Simulation summary

Q: What does LDA give for rock-salt yttrium phosphide (No. 225)?
A: The polycrystalline shear modulus in the Voigt-Reuss-Hill approximation is 65.99 GPa, the Young's modulus (Voigt–Reuss–Hill average) is 161.1 GPa, the elastic stiffness c11 is 237.3 GPa, the elastic stiffness c12 is 25.59 GPa, the elastic stiffness c44 is 47.63 GPa and the isotropic Poisson ratio (VRH) is 0.221.

Q: What does GGA-PBEsol give for a neutral Ta vacancy in TaRu3 (Pm-3m) (32-atom cell, Ta-rich)?
A: The energy of formation is 4.74 eV.

Task: estimate the PBE+D3(BJ) result for a nanosheet of indium monosulfide.
Answer: ionisation energy 5.72 eV

Task: estimate the GGA-PBEsol result for BaPbSn2S4 (C2/m).
Answer: polycrystalline shear modulus in the Voigt-Reuss-Hill approximation 25.44 GPa, Young's modulus (Voigt–Reuss–Hill average) 65.29 GPa, isotropic Poisson ratio (VRH) 0.283, speed of sound (longitudinal, polycrystalline) 3.881 km s⁻¹ and transverse wave speed cT in a polycrystalline solid 2.134 km s⁻¹

Q: What does GGA-PBEsol give for a (010)-oriented surface of TiW7 (No. 65) (film 11.2 angstroms in thickness)?
A: The workfunction is 4.85 eV.

Task: estimate the GGA-PBEsol result for a (11-20)-oriented surface of CoCu (No. 187) (film 7.4 angstroms in thickness).
Answer: density of states N(E) averaged over approximately EF ± 0.2 eV 1.132 states/eV per atom and maximum local spin moment 1.844 μ_B

Q: What does r2SCAN+D3(BJ) give for a nanosheet of HfSnS4 (No. 10) (1 layer thick)?
A: The ionisation energy is 6.91 eV.

Task: estimate the LAK result for a (11-20)-oriented surface of ordered Sc0.5Ga0.5N (No. 156) (film 10.1 angstroms in thickness).
Answer: conduction band minimum below the vacuum level 2.27 eV